Computed values

r2SCAN+U+rVV10 gives Fe₂OBr₃ (C2/m, monoclinic) a Fe–O nearest-neighbor distance of 2.02 Å and a Fe–Br nearest-neighbor distance of 2.56 Å.
r²SCAN predicts that Sn₅Ni₂Mg₄ (P2/m, monoclinic) has a Ni–Sn nearest-neighbor distance of 2.61 Å, a Mg–Ni nearest-neighbor distance of 2.64 Å and a first-neighbor distance r(Sn–Sn) of 3.07 Å.